Computed values

Compound & Space group & Case & Theory & Remark & Result \\
\hline
tetragonal CuAgZnSiS4 & I-4 & - & DD-RSH-CAM & - & calculated band gap 3.51 eV \\
tetragonal FeAlO4 & I41md & neutral aluminum vacancy, 36-atom cell, from the pure elements & r2SCAN-L & not the ground state; doubtful: it includes the strain energy of another functional's geometry & formation energy 11.60 eV \\
Sr5As3 & P63/mcm & Zr substituting for Sr (14-fold site), 1 in 30 & optB88-vdW & - & density of states within about 0.4 eV of the Fermi level 0.353 states/eV per atom \\
wurtzite-derived Mg2PN3 & - & indium substitutional on phosphorus, 1 in 8 & hybrid DFT (HSE06) & doubtful: it includes the strain energy of another functional's geometry & substitution energy 8.26 eV \\
NaSrCuF6 & P312 & neutral F vacancy, 27-atom cell & hybrid DFT (HSE06) & doubtful & calculated widest gap near the Fermi level 2.733 eV \\
Cs5AuAs2 & R-3m & (11-20) surface, 15.3 Å film & AM05 & - & ionization energy 1.07 eV \\
rhombohedral Ti2AlC & R3m & zirconium substitutional on titanium (site 1 of 2), 1 in 14 & hybrid DFT (HSE06) & - & density of states within about 0.4 eV of the Fermi level 0.283 states/eV per atom \\
monoclinic La2Ir2Al2Ga & C2/m & - & DFT-PBEsol & - & density of states within about 0.4 eV of the Fermi level 0.579 states/eV per atom; shear modulus (Hill average) 45.75 GPa; Young's modulus (Hill average) 120.0 GPa; highest zone-centre vibration of the computed cell 315.1 cm⁻¹; energy of mixing from La2Ir2Al3 and La2Ir2Ga3 in the C2/m structure 2.997 meV/atom; Poisson's ratio (Hill average) 0.312 \\
tetragonal Pt2NiAg & P4/mmm & (110) surface plane, 7.7 Å film & optPBE-vdW & - & density of states within about 0.2 eV of the Fermi level 1.264 states/eV per atom; spin polarisation near the Fermi level -50.67 %; largest spin moment on one atom 0.773 μB \\
chalcopyrite AISe & I-42d & (110) surface plane, 10.7 Å film & DFT (r2SCAN) & - & surface energy 0.34 J/m2 \\
orthorhombic FeNi5 & Cmmm & - & DFT (LDA) & - & net magnetic moment 0.96 μB/atom \\
zirconium(II) iodide & - & neutral iodine vacancy (site 2 of 2) in a sheet, 36-atom cell & hybrid DFT (HSE06) & - & net spin moment of the cell 1 μB; largest spin moment on one atom 0.129 μB \\
orthorhombic Cu7Zn2Ga2 & Imm2 & - & DFT (r2SCAN) & - & density of states within about 0.4 eV of the Fermi level 0.262 states/eV per atom \\
MoAl5 & R-3c & - & r2SCAN+rVV10 & - & density of states within about 0.4 eV of the Fermi level 0.242 states/eV per atom \\
rhombohedral ZnCd3O8 & R-3 & - & hybrid DFT (HSE06) & - & mean electron effective mass 1.87 m_e \\
ZrAuCu & P-6m2 & Pd substituting for Au, 11.1% Pd & HSE03 & - & density of states within about 0.4 eV of the Fermi level 0.581 states/eV per atom \\